Formula, Case, Functional, Remark, "Molybdenum 3d5/2 core-electron binding energy shift (ΔCEBE) from Mo bonded to 6 F in gaseous MoF6, after addition of the work function of the surface without adsorbate [eV]", "Initial-state contribution to ΔCEBE(Mo 3d5/2) w.r.t. Mo bonded to 6 F in an isolated MoF6 molecule, with the work function φ of the adsorbate-free slab added [eV]", "Mo 3d5/2 binding-energy shift due to final-state effects, relative to molybdenum bonded to 6 fluorine atoms in gaseous MoF6, after adding the work function of the surface without adsorbates [eV]"
clean (110) surface of molybdenum, "Mo atom (in F4Mo; bonded to 4 F, and to Mo of the surface) of reacted MoF6 (split into F4Mo (on Mo) and 2 × F (on Mo)), coverage 0.89 per nm²", r2SCAN ΔSCF on r2SCAN+rVV10 geometries, not checked against measurements; other products may be lower; less sure for a transition metal in a compound, -10.08, -5.34, -4.74